Within DFT (r2SCAN), Fe3MnSi4 [R3] is found to have an unscreened plasma frequency of 1.76 eV, an rms electron group velocity at EF of 1.55 ×10⁵ m/s, a product of resistivity and mean free path of 28.4 ×10⁻¹⁶ Ω m², a smallest intraband plasma frequency of 1.65 eV, a ħω_p (max) of 1.81 eV and a resistivity × MFP along the best axis of 26.2 ×10⁻¹⁶ Ω m².
Within DFT (r2SCAN), ClPtSe [P42/mmc] is found to have a V/N of 23.5 A^3/atom.
CaN4NiTa2 [Cmcm] was studied in DFT (r2SCAN), where its R(450 nm) equals 40 %, its R(550 nm) equals 41 %, its R(633 nm) equals 38 % and its R(650 nm) equals 37 %.
Within r2SCAN shifted to the HSE06 gap, BrH3Li4O3 [P21/m] is found to have a n(0) of 1.53, a high-frequency dielectric constant ε∞ of 2.33, a n at 589 nm of 1.54, a birefringence Δn at long wavelengths of 0.012, a birefringence Δn at 589 nm of 0.012 and a reciprocal dispersive power of 50.